At the SevenNet-l3i5 (machine-learned potential) level, a (11-20) slab of MoRuIrO6 in P3m1 (6.9 Å thin film) shows a surface energy γ of 1.35 J/m2.
According to DFT-r2SCAN, a (110) slab of BaPdS2 in Cmcm (5.7 Å thin film) has a surface energy γ of 0.41 J/m2.
At the DFT-PBEsol level, a (0001) slab of MoRu2 in P6_3/mmc (6.5 Å thin film) shows a surface energy γ of 2.57 J/m2.
According to WC, a (001) slab of Pb3S2I2 in C2/m (16.2 Å thin film) (remark: doubtful: it includes the strain energy of another functional's geometry) has a surface energy γ of 0.05 J/m2.
At the r2SCAN+D3(BJ)+SOC level, the (11-20) surface of SnGe3C2 in P3m1 (5.4 Å film) (remark: doubtful: it includes the strain energy of another functional's geometry) shows a surface energy γ of 0.97 J/m2.
At the PET-OMAD-S+D3(BJ) (machine-learned potential) level, a (11-20) slab of KBiSSe in R3m (8.3 Å thin film) shows a surface energy γ of 0.62 J/m2.
At the BEEF-vdW level, a (001) slab of K2MgH4 in I4/mmm (20.1 Å thin film) shows a surface energy γ of 0.19 J/m2.
According to MACE-MPA-0 (machine-learned potential), the (100) surface of FePt2Ga in I4/mmm (5.8 Å film) has a surface energy γ of 1.53 J/m2.
According to vdW-DF-cx, a (110) slab of Sc5PtAu4 in P4/mmm (4.7 Å thin film) (remark: doubtful: it includes the strain energy of another functional's geometry) has a surface energy γ of 1.62 J/m2.
At the HSE12s level, a (10-10) slab of V5Cr in P6_3/mmc (4.3 Å thin film) (remark: doubtful: it includes the strain energy of another functional's geometry) shows a surface energy γ of 2.83 J/m2.
At the DFT-HSE06 level, a (110) slab of HfZrRuRh in F-43m (6.9 Å thin film) (remark: doubtful: it includes the strain energy of another functional's geometry) shows a surface energy γ of 1.86 J/m2.
According to DFT-PBEsol, the (11-20) surface of YSc2S3 in P-3m1 (7.4 Å film) has a surface energy γ of 1.14 J/m2.
According to DFT-HSE06, a (10-10) slab of Sr2Zn6Ga3 in P-62m (20.0 Å thin film) (remark: doubtful: it includes the strain energy of another functional's geometry) has a surface energy γ of 0.69 J/m2.
At the DFT-PBEsol level, a (010) slab of double perovskite calcium magnesium tungstate (11.1 Å thin film) shows a surface energy γ of 1.41 J/m2.
At the DFT-HSE06 level, a (001) slab of Ni8ZnSi2 in Immm (5.3 Å thin film) (remark: doubtful: it includes the strain energy of another functional's geometry) shows a surface energy γ of 1.66 J/m2.
According to HISS, a (110) slab of Rh4Co5 in I4/mmm (10.8 Å thin film) (remark: doubtful: it includes the strain energy of another functional's geometry) has a surface energy γ of 1.57 J/m2.